First-principles data

| Compound | Method | Remark | Result |
|---|---|---|---|
| a single Pt adatom on Cu(100) | transition-state theory on RPBE with r2SCAN+rVV10's prefactor | the same calculation in r2SCAN+rVV10 missed its lab check on barriers | jump rate per path along the easiest diffusion direction at 25 °C 0.00095 s⁻¹; jump rate per path along the easiest diffusion direction at 100 °C 1.2 s⁻¹; jump rate per path along the easiest diffusion direction at 250 °C 4100 s⁻¹; jump rate per path along the easiest diffusion direction at 400 °C 370000 s⁻¹ |
| a single Mo adatom on Rh(111) with a quarter monolayer of C | transition-state theory on RPBE | not checked against measurements; the added element's arrangement is assumed; the prefactor is assumed, and may be tenfold off | jump rate per path along the easiest diffusion direction at 25 °C 2.2e-13 s⁻¹; jump rate per path along the easiest diffusion direction at 100 °C 3.6e-08 s⁻¹; jump rate per path along the easiest diffusion direction at 250 °C 0.034 s⁻¹; jump rate per path along the easiest diffusion direction at 400 °C 74 s⁻¹ |
| single Cu adatom on Mo(110) with 0.25 ML Ni substituted into the top layer | transition-state theory on RPBE with r2SCAN+rVV10's prefactor | not checked against measurements; the added element's arrangement is assumed | jump rate per path along the easiest diffusion direction at 25 °C 800000 s⁻¹; jump rate per path along the easiest diffusion direction at 100 °C 1.7e+07 s⁻¹; jump rate per path along the easiest diffusion direction at 250 °C 5.2e+08 s⁻¹; jump rate per path along the easiest diffusion direction at 400 °C 3.5e+09 s⁻¹ |
| isolated Cu adatom on Co(10-10) | transition-state theory on RPBE | the same calculation in r2SCAN+rVV10 missed its lab check on barriers | jump rate per path along the easiest diffusion direction at 25 °C 5.3e+10 s⁻¹; jump rate per path along the easiest diffusion direction at 100 °C 1.2e+11 s⁻¹ |
| isolated Al adatom on Ta(110) | transition-state theory on RPBE with r2SCAN+rVV10's prefactor | the same calculation in r2SCAN+rVV10 missed its lab check on barriers | jump rate per path along the easiest diffusion direction at 25 °C 2.5e+06 s⁻¹; jump rate per path along the easiest diffusion direction at 100 °C 4.6e+07 s⁻¹; jump rate per path along the easiest diffusion direction at 250 °C 1.3e+09 s⁻¹; jump rate per path along the easiest diffusion direction at 400 °C 8.2e+09 s⁻¹ |
| isolated Pd adatom on W(110) | transition-state theory on PBEsol with r2SCAN+rVV10's prefactor | the same calculation in r2SCAN+rVV10 missed its lab check on barriers | jump rate per path along the easiest diffusion direction at 25 °C 2700 s⁻¹; jump rate per path along the easiest diffusion direction at 100 °C 150000 s⁻¹; jump rate per path along the easiest diffusion direction at 250 °C 1.4e+07 s⁻¹; jump rate per path along the easiest diffusion direction at 400 °C 1.8e+08 s⁻¹ |
| isolated Mo adatom on the clean, Ti-terminated TiN(111) surface | transition-state theory on RPBE with rev-vdW-DF2's prefactor | the same calculation in r2SCAN+rVV10 missed its lab check on barriers; the search for paths was incomplete; a saddle lies slightly off the traced path; the program warned about an electronic state; the slab's magnetism may be an artefact | jump rate per path along the easiest diffusion direction at 25 °C 1e+09 s⁻¹; jump rate per path along the easiest diffusion direction at 100 °C 4.8e+09 s⁻¹; jump rate per path along the easiest diffusion direction at 250 °C 2.9e+10 s⁻¹; jump rate per path along the easiest diffusion direction at 400 °C 7.9e+10 s⁻¹ |
| single Cu adatom on a pseudomorphic Cu monolayer on Ru(0001) | transition-state theory on r2SCAN+rVV10 | not checked against measurements; the added element's arrangement is assumed | jump rate per path along the easiest diffusion direction at 25 °C 8.1e+10 s⁻¹ |
| single Zn adatom on monolayer MoS2 | transition-state theory on HSE06//r2SCAN+rVV10 with r2SCAN+rVV10's prefactor | the same calculation in r2SCAN+rVV10 missed its lab check on barriers; only a scale, as the barrier is under 3 kT | jump rate per path along the easiest diffusion direction at 25 °C 7.3e+11 s⁻¹; jump rate per path along the easiest diffusion direction at 100 °C 7.3e+11 s⁻¹; jump rate per path along the easiest diffusion direction at 250 °C 7.3e+11 s⁻¹; jump rate per path along the easiest diffusion direction at 400 °C 7.3e+11 s⁻¹ |
| isolated Ag adatom on Ir(111) | transition-state theory on RPBE with r2SCAN+rVV10's prefactor | the same calculation in r2SCAN+rVV10 missed its lab check on barriers; only a scale, as the barrier is under 3 kT | jump rate per path along the easiest diffusion direction at 100 °C 9.2e+10 s⁻¹; jump rate per path along the easiest diffusion direction at 250 °C 2e+11 s⁻¹; jump rate per path along the easiest diffusion direction at 400 °C 3.1e+11 s⁻¹ |